| crystal | symmetry | theory | result |
|---|---|---|---|
| CaHf2S6Sn | P21/m, No. 11 | HSE06 | calculated smallest direct band-gap energy Eg,dir 1.63 eV |
| Al2Be2MnNiO8 | P21/c, No. 14 | r2SCAN+U | incompressibility 223 GPa |